formula  system  theory  remark  result
gaseous SbCl2(NCO)⁻  doublet, anion of: dichloro(isocyanato)antimony  ωB97X-D3(BJ)  -  E_ZPE 0.397 eV; lowest vibrational frequency in the harmonic approximation 38 cm^-1; max. harmonic vib. freq. 2308 cm^-1
gaseous HfCp2(NH2)2  name: diamidobis(cyclopentadienyl)hafnium  ωB97X-D3(BJ)  -  E_ZPE 6.014 eV
gaseous Sn(acac)⁻  triplet, anion of: (acetylacetonato)tin  ωB97X-D3(BJ)  a ground state's spin is unsure  E_ZPE 2.986 eV
gaseous GeCl2(NH2)2⁻  doublet, anion of: diaminodichlorogermane  ωB97X-D3(BJ)  -  E_ZPE 1.474 eV
gaseous MoMeF2⁺  triplet, cation of: difluoro(methyl)molybdenum  ωB97X-D3(BJ)  -  E_ZPE 1.066 eV; lowest vibrational frequency in the harmonic approximation 46 cm^-1; max. harmonic vib. freq. 3131 cm^-1
gaseous Mo(iPrCp)  name: (isopropylcyclopentadienyl)molybdenum  ωB97X-D3(BJ)  -  E_ZPE 4.572 eV
gaseous NiBr⁻  triplet, anion of: nickel monobromide  ωB97X-D3(BJ)  a ground state's spin is unsure  E_ZPE 0.012 eV; harmonic wavenumber (ωe) 200 cm^-1
gaseous HfCl2(NMe2)  name: dichloro(dimethylamido)hafnium  ωB97X-D3(BJ)  -  E_ZPE 2.292 eV
gaseous SnCl4(thf)⁻  doublet, in loosely held pieces, anion of: tetrachloro(tetrahydrofuran)tin  ωB97X-D3(BJ)  -  E_ZPE 3.337 eV
gaseous Zr(O)H2⁻  doublet, anion of: dihydridooxozirconium  ωB97X-D3(BJ)  -  E_ZPE 0.313 eV
gaseous SO2F2⁺  doublet, cation of: sulfuryl fluoride  ωB97X-D3(BJ)  -  E_ZPE 0.370 eV; lowest vibrational frequency in the harmonic approximation 160 cm^-1; max. harmonic vib. freq. 1334 cm^-1
gaseous SiH(OSiH3)  name: hydrido(siloxo)silicon  ωB97X-D3(BJ)  -  E_ZPE 1.005 eV; lowest vibrational frequency in the harmonic approximation 56 cm^-1; max. harmonic vib. freq. 2268 cm^-1
gaseous Te(OH)(OEt)  name: ethoxo(hydroxo)tellurium  ωB97X-D3(BJ)  -  E_ZPE 2.306 eV
gaseous PdO2⁻  doublet, anion of: palladium dioxide  ωB97X-D3(BJ)  a ground state's spin is unsure  E_ZPE 0.092 eV
gaseous IrH(PF3)2⁺  doublet, cation of: hydridobis(trifluorophosphine)iridium  ωB97X-D3(BJ)  -  E_ZPE 0.819 eV
gaseous RuO2I2⁻  doublet, anion of: diiododioxoruthenium  ωB97X-D3(BJ)  -  E_ZPE 0.179 eV; lowest vibrational frequency in the harmonic approximation 30 cm^-1; max. harmonic vib. freq. 986 cm^-1
gaseous ReO(NMe2)⁺  quartet, cation of: (dimethylamido)oxorhenium  ωB97X-D3(BJ)  -  E_ZPE 2.331 eV
gaseous SnMe3(vinyl)  name: trimethyl(vinyl)tin  ωB97X-D3(BJ)  -  E_ZPE 4.099 eV
gaseous Mg(NEt2)(OH)⁻  doublet, anion of: (diethylamido)(hydroxo)magnesium  ωB97X-D3(BJ)  -  E_ZPE 4.076 eV
gaseous MgMe2  name: dimethylmagnesium  ωB97X-D3(BJ)  -  E_ZPE 1.873 eV
gaseous SiMe3(NHtBu)  name: (tert-butylamino)trimethylsilane  ωB97X-D3(BJ)  -  E_ZPE 6.835 eV
gaseous AsCl2Br⁺  doublet, cation of: bromodichloroarsine  ωB97X-D3(BJ)  -  E_ZPE 0.108 eV
gaseous AlF3(CO)  name: carbonyltrifluoroaluminium  ωB97X-D3(BJ)  -  E_ZPE 0.415 eV; lowest vibrational frequency in the harmonic approximation 75 cm^-1; max. harmonic vib. freq. 2340 cm^-1
gaseous LuMe3⁺  doublet, cation of: trimethyllutetium  ωB97X-D3(BJ)  -  E_ZPE 2.709 eV